r²SCAN run on asymmetric Σ33 CSL boundary in bcc Mo with interstitial C, planes (-2 -13 5)/(-3 -3 2), misorientation 33.6°, number 1 of 76 candidate sites, most stable first, ranked by a machine-learned force field, solute areal density 0.72 nm⁻² finished: closest C-Mo approach = 2.19 Å, Bader charge of the C solute = -1.51 e, Voronoi polyhedron volume of the C impurity = 10.5 Å^3